Simulation summary

HSE06 + SOC gives hole transport in Bi$_{2}$Sr$_{2}$O$_{2}$S$_{3}$ (C2/m) a Seebeck coefficient at 900 K and a carrier concentration of 1e+18 cm⁻³ of 626 μV K⁻¹, a Seebeck coefficient at 900 K and a carrier concentration of 1e+19 cm⁻³ of 429 μV K⁻¹, a Seebeck coefficient at 900 K and a carrier concentration of 1e+20 cm⁻³ of 244 μV K⁻¹ and a Seebeck coefficient at 900 K and a carrier concentration of 1e+21 cm⁻³ of 97 μV K⁻¹.
HSE06 + SOC predicts that holes in Cs2LiY(BH4)6 (Fm-3) has a Seebeck coefficient at 900 K and a carrier concentration of 1e+18 cm⁻³ of 816 μV K⁻¹, a Seebeck coefficient at 900 K and a carrier concentration of 1e+19 cm⁻³ of 617 μV K⁻¹, a Seebeck coefficient at 900 K and a carrier concentration of 1e+20 cm⁻³ of 419 μV K⁻¹ and a Seebeck coefficient at 900 K and a carrier concentration of 1e+21 cm⁻³ of 227 μV K⁻¹.
HSE06 + SOC predicts that electron carriers in InSeF (C2/m) has a Seebeck coefficient at 900 K and a carrier concentration of 1e+18 cm⁻³ of -463 μV K⁻¹, a Seebeck coefficient at 900 K and a carrier concentration of 1e+19 cm⁻³ of -269 μV K⁻¹ and a Seebeck coefficient at 900 K and a carrier concentration of 1e+20 cm⁻³ of -106 μV K⁻¹.
HSE06 + SOC predicts that holes in IrSF (P3m1) has a Seebeck coefficient at 900 K and a carrier concentration of 1e+18 cm⁻³ of 680 μV K⁻¹, a Seebeck coefficient at 900 K and a carrier concentration of 1e+19 cm⁻³ of 482 μV K⁻¹, a Seebeck coefficient at 900 K and a carrier concentration of 1e+20 cm⁻³ of 288 μV K⁻¹ and a Seebeck coefficient at 900 K and a carrier concentration of 1e+21 cm⁻³ of 124 μV K⁻¹.